- the reaction CH3CH2OH* → CH3CHOH* + H* on Ir(111) precovered with 2.9 PF3 per nm², 1.03 nm² cell: harmonic transition-state theory on optB88-vdW//rev-vdW-DF2 (remark: the same calculation in rev-vdW-DF2 missed its lab check on clean surfaces' barriers) log10 of the forward rate coefficient in s⁻¹ at 200 °C 6.4, log10 of the forward rate coefficient in s⁻¹ at 300 °C 7.6, log10 of the forward rate coefficient in s⁻¹ at 400 °C 8.4, log10 k$_b$ (s⁻¹ per site, unit coverages) at 300 °C 5.7
- reaction Rh(C2H4)2(acac)* → Rh(CH3C(O)CHC(CH2)O)(C2H4)2* + H* on Rh(211) precovered with 7.9 O per nm², 1.78 nm² cell, acac: acetylacetonate: harmonic transition-state theory on optB88-vdW//rev-vdW-DF2 (remark: the same calculation in rev-vdW-DF2 missed its lab check on clean surfaces' barriers; the surface itself rearranges; may be too fast, as any rise to the separated fragments isn't counted) log10 of the forward rate coefficient in s⁻¹ at 200 °C -4.0, log10 of the forward rate coefficient in s⁻¹ at 300 °C -1.1, log10 of the forward rate coefficient in s⁻¹ at 400 °C 0.9
- reaction Ru(C2H5)Cp(CO)2* → Ru(C2H4)Cp(CO)2* + H* on Ru(10-15) precovered with 1.8 (Cp) per nm², supercell area of 1.69 nm²: harmonic transition-state theory on optB88-vdW//rev-vdW-DF2 (remark: the same calculation in rev-vdW-DF2 missed its lab check on clean surfaces' barriers; the barrier may be far too high, as the path may not begin at the reactant's lowest pose; may be too fast, as any rise to the separated fragments isn't counted) log10 of the forward rate coefficient in s⁻¹ at 200 °C 0.1, log10 of the forward rate coefficient in s⁻¹ at 300 °C 2.2, log10 of the forward rate coefficient in s⁻¹ at 400 °C 3.8, log10 of the reactive sticking probability at 300 °C, assuming no blocking by the layer 0.0
- the reaction Mo(CH2CHCH2)Cp(CO)2* + O* → Mo(CH2CCH2)Cp(CO)2* + OH* on Mo(321): harmonic transition-state theory on r2SCAN+rVV10//rev-vdW-DF2 (remark: the same calculation in rev-vdW-DF2 missed its lab check on barriers; an adsorbate's ring lies on the surface, and has nearly left its metal; the barrier may be far too high, as the path may not begin at the reactant's lowest pose; only an estimate, as no saddle converged) log10 of the forward rate constant in site⁻¹ s⁻¹ at 200 °C and unit coverages -5.9, log10 of the forward rate constant in site⁻¹ s⁻¹ at 300 °C and unit coverages -2.4, log10 of the forward rate constant in site⁻¹ s⁻¹ at 400 °C and unit coverages 0.1